r2SCAN meta-GGA gives a Ga atom (bonded to 4 O; 3.82 Å from the defect) at an O vacancy holding two H (charge +2; as one H on metal and a hydroxyl; the missing O was bonded to 3 Ga; nearest metals Ga at 1.8 Å, Ga at 1.8 Å, Ga at 2.5 Å, Ga at 3.3 Å and Ga at 3.4 Å) in amorphous Ga-Zn oxide (Ga:Zn = 5:1) (remark: not checked against measurements; a learned potential made the glass; without the cell's charged background, about 0.2 eV higher per unit of positive charge; with the core hole its sign may differ) an initial-state Ga 1s binding-energy shift (relative to its element's mean in the defect-free film) of 0.62 eV and an initial-state Ga 1s binding-energy shift (relative to the same atom without the defect) of 0.22 eV.